When a neutral vacancy on the Te sublattice in cubic tin monotelluride (in the tellurium-rich limit, using a cell of 32 atoms) is calculated with GGA-PBE (remark: doubtful), the E_f is 1.74 eV.
When Pb4TeS3 in Pm-3m is calculated with PET-OMAD-S (machine-learned potential), the VRH shear modulus G is 23.81 GPa, the VRH-averaged elastic modulus E is 61.71 GPa, the polycrystalline Poisson's ratio ν (Hill average) is 0.296, the aggregate compressional wave velocity V_P is 3.247 km s⁻¹, the aggregate shear-wave velocity V_S is 1.748 km s⁻¹ and the θ_D from the mean sound velocity is 191.2 K.
When CuInTe2 (copper indium ditelluride) in P-4m2 is calculated with PBE+D3(BJ), the formation enthalpy is -0.05 eV per atom. Measurements on CuInTe2 (I-42d) find a formation enthalpy of -107.1 kJ/mol.
When YScN2 in P4/mmm is calculated with r²SCAN, the computed minimum direct band gap is 0.400 eV.
We ran PET-MAD-S 1.6 (machine-learned potential) on calcium hafnium zirconium telluride (Ca2HfZrTe6) in P2_1/c and found that its formation enthalpy is -1.29 eV per atom.
When the (10-10) surface of wurtzite ZnS in P63mc (6.6 Å film) is calculated with r²SCAN, the computed band gap E_g is 2.91 eV. In the lab, bulk ZnS (2H, P63mc) shows a band gap of 3.91 eV (2 K, gap at Gamma).
When a (010)-oriented surface of orthorhombic calcium dihydride (5.3-Å-thick slab) is calculated with GGA-PBEsol, the ionization potential is 4.31 eV.
We ran GGA-PBEsol on a (100)-oriented surface of lithium tin antimonide (LiSnSb) in Cmc2_1 (8.5-Å-thick slab) and found that its average nearest-neighbor distance is 2.846 Å, its height difference between the highest and lowest nuclei in the film is 7.231 Å and its shortest interatomic distance is 2.783 Å.
We ran LDA on V substituting for Ti in TiCuAl4 in P4/nmm (1 in 4) (remark: doubtful: it includes the strain energy of another functional's geometry) and found that its substitutional energy is 0.47 eV.
We ran LDA on Ga2BAsSb2 in Imm2 and found that its volume per atom is 22.2 A^3/atom.
When Si substituting for Ga (site 2 of 3) in Ga3AlP4 in P3m1 (8.33% Si) is calculated with HSE, the computed largest energy gap near the Fermi level is 1.650 eV and the computed electronic gap between occupied and empty levels is 0.000 eV.
When a (010)-oriented surface of indium gallium aluminum phosphide (In2GaAlP4) in Cm (4.0-Å-thick slab) is calculated with HSE06@PBE, the computed minimum direct band gap is 2.786 eV.
When the (110) surface of Co2FeSi in Fm-3m (4.0 Å film) is calculated with LDA, the net magnetic moment μ is 1.23 μB per atom.
We ran optB86b-vdW on a neutral vacancy on the Mg sublattice in Mg4GeSiO8 in I-4 (supercell of 28 atoms) and found that its net spin magnetization integrated over the cell is 2 μB and its largest single-site spin moment (m_max) is 0.299 μB.
When a neutral vacancy on the Al sublattice (site 1 of 2) in indium gallium aluminum oxide (InGaAl2O6) in R3 (40-atom cell, μ_i = μ_i(pure element)) is calculated with PET-OMat-S+D3(BJ) (machine-learned potential), the E_f is 12.19 eV.
When antifluorite Mg2Ge in Fm-3m is calculated with GGA-PBE, the computed electronic gap between occupied and empty levels is 0.143 eV.
When a freestanding sheet of 1T-hafnium(IV) selenide in P-3m1 (N = 4 layers) is calculated with HSE06@PBE, the electron affinity χ is 4.76 eV.
We ran LDA on Al substituting for Ge (site 6 of 7) in Ge7C in Cm (14.3% Al substitution) (remark: doubtful) and found that its DOS near E_F (about ±0.4 eV) is 0.137 states/eV per atom.
We ran revPBE+D3(BJ) on a (100)-oriented surface of GeSiO4 in P-42_1m (4.3-Å-thick slab) and found that its ionization potential is 8.52 eV.
When a (11-20)-oriented surface of GaAl2PAs2 in P3m1 (5.9-Å-thick slab) is calculated with HSE06@PBE, the computed band gap E_g is 0.96 eV.
We ran PET-OMat-S (machine-learned potential) on tantalum niobium arsenide (TaNbAs2) in Cm and found that its formation enthalpy is -0.59 eV per atom.
We ran SevenNet-l3i5 (machine-learned potential) on cobalt nickel silicide (CoNiSi4) in P4/mmm and found that its formation enthalpy is -0.44 eV per atom.
We ran rev-vdW-DF2 on Sn2Sb4S3Te5 in Pm and found that its formation enthalpy is -0.23 eV per atom.
We ran PW91 on Na5Cl3I2 in C2/m and found that its formation enthalpy is -1.75 eV per atom.